First-principles data

compound, case, method, remark, result
a free-standing (110) film of 8 cation layers cut from monoclinic (P21/c) HfO2, bare, HSE06 on r2SCAN+rVV10 geometries, not checked against measurements; the k-mesh can miss a band edge, ionization energy averaged over both surfaces 6.76 eV; mean electron affinity of the two faces 1.57 eV; computed band gap Eg (counting any surface states) 5.19 eV
"substrate-free Hf0.5Zr0.5O2 film with a thickness of 4 cation layers, cut parallel to the (101) plane of the polar Pca21 crystal", "polar axis c, Hf and Zr in alternate planes, 1×2 cell, with 1 × (O²⁻ added on the positive face and O²⁻ taken off on the negative face) per 74 Å² cell", HSE06 on r2SCAN+rVV10 geometries, this method missed its lab check; it may have no barrier to the lower form; only metastable; the k-mesh can miss a band edge, ionization energy (IE) from the bulk VBM at the face with positive polarization charge 7.43 eV; bulk-referenced ionization potential of the negatively polarized surface 7.24 eV
"freestanding ZrO2 membrane with (010) faces and 6 cation layers, derived from the monoclinic P21/c polymorph", with 1 × (O added as a peroxide) on each face per 27 Å² cell, HSE06 on r2SCAN+rVV10 geometries, not checked against measurements; the k-mesh can miss a band edge, ionization energy averaged over both surfaces 8.83 eV; mean electron affinity of the two faces 3.79 eV; computed band gap Eg (counting any surface states) 5.05 eV